{"formula": "cubic CdSe(110) slab", "sg": "F-43m, No. 216", "case": "13.2 Å film", "xc": "HSE06@PBE", "electron affinity [eV]": 4.4, "measured": "CdSe (hexagonal, P63mc): electron affinity = 4.95 eV"}